First-principles data

compound	symmetry	system	method	remark	substitution energy [eV]
chalcopyrite silver indium disulfide	-	Ti dopant on an In site, substitution level 1/10	DFT (LDA)	doubtful: it includes the strain energy of another functional's geometry	-1.16
delafossite AgInO2	R-3m	Zr substituting for In, 1 in 7	MACE-MPA-0+D3(BJ) (machine-learned potential)	-	-4.66
MoN (molybdenum mononitride)	No. 194	Fe dopant on a Mo site (site 2 of 2), substitution level 1/16	DFT (PBEsol)	-	1.21
ZnAlSiN3	P1	B substituting for Al, 1 in 6	vdW-DF2	doubtful: it includes the strain energy of another functional's geometry	2.45
SnMoSe4	-	Te dopant on a Se site (next to 2 Mo and 1 Sn) in a sheet, substitution level 1/24	DFT (PBEsol)	-	0.46
HfSe3 (hafnium triselenide)	No. 11	Pd dopant on a Se site (site 3 of 3), substitution level 1/24	rVV10	-	1.93
Ba2Nb5O9	No. 123	Na dopant on a Nb site (5-fold site), substitution level 1/10	r²SCAN+SOC	-	0.95
TaCrB4	No. 191	Cu dopant on a Cr site, substitution level 1/4	DFT (r2SCAN)	doubtful	2.04
TiMo3Se7Te	No. 1	Bi dopant on a Se site (site 3 of 7), substitution level 1/14	OFR2	doubtful: it includes the strain energy of another functional's geometry	2.06
hafnium lead carbide MAX phase	-	Si dopant on a C site, substitution level 1/8	DFT (r2SCAN)	-	2.52
Pt2B	No. 194	Ag dopant on a Pt site, substitution level 1/16	MACE-MPA-0 (machine-learned potential)	-	0.52
SrGa2Al6	P4/mmm	Ni substituting for Al (site 2 of 3), 1 in 24	WC	doubtful: it includes the strain energy of another functional's geometry	-0.61